Compound  System  Method  Remark  Zinc-67 quadrupolar coupling C_Q [MHz]  Quadrupolar asymmetry
amorphous-phase InGaZnO4  Zn atom (neighbours O at 1.97, 1.99, 2.06 and 2.19 Å; H at 1.68 Å; nearest metal Zn at 2.75 Å; 1.68 Å from the defect) at interstitial H (charge -1; as H on metal; nearest metals Zn at 1.7 Å, Zn at 1.8 Å, In at 2.2 Å, Zn at 2.5 Å and In at 3.2 Å)  r2SCAN meta-GGA  such values missed their lab check; a learned potential made the glass; usually not the lowest form at this charge  22.4  0.25